Within HSE06 hybrid DFT, Pb hopping along O-Ge(for Si⁴⁺)-O at a Si(111)/SiO2 interface, model B (around 1: Si-O-Si 124° and 143°) is found to have an E_form vs. the atom in crystalline Si of 1.53 eV.

Al_Ge at film site 15 of the a-Ti₀.₅₀(Si,Ge)0.50/Si₀.₅Ge₀.₅ contact (wide sample 4, neighbors: 5 Ti, 2 Ge, 2 Si) was studied in HSE06 + SOC, where its E_seg relative to the bulk equals -1.00 eV and its ΔΦBn equals -0.002 eV.